rev-vdW-DF2 predicts that CH$_{3}$CHCC on Co/Si-terminated CoSi$_{2}$(110) has a minimum adsorbate–surface C–Si distance of 1.88 angstrom, a minimum adsorbate–surface C–Co distance of 1.92 angstrom, a longest carbon-carbon bond length in the adsorbate of 1.53 angstrom and a d$_{max}$(C-H) within the adsorbate of 1.11 angstrom.

ωB97X-D3(BJ) gives the gas-phase abstraction WBr5 + CH3 → WBr4 + CH3Br a triplet-path activation entropy from the free reactants (298 K, 1 bar) of -119.8 J/(mol K) and a ΔZPVE from separated reactants to the transition state on the triplet PES of 6.2 kJ mol⁻¹.

hybrid DFT (HSE06) gives an Ag-for-Hf substitution (Ag$_{Hf}$) in monoclinic HfO$_{2}$ (remark: less sure for a partly filled d or f shell; a charge may not be stable; the host's gap may be too narrow) a trap level E$_{t}$ − E$_{v}$ (+1/0) of 0.63 eV, a trap depth E$_{c}$ − E$_{t}$ (+1/0) of 5.05 eV, a trap level E$_{t}$ − E$_{v}$ (0/-1) of 0.83 eV and a trap depth E$_{c}$ − E$_{t}$ (0/-1) of 4.85 eV.

CCSD(T)//PBE0-D3(BJ) gives the gas-phase reaction ZnCl → Zn + Cl a bond dissociation enthalpy at 298 K of 201.5 kJ mol⁻¹.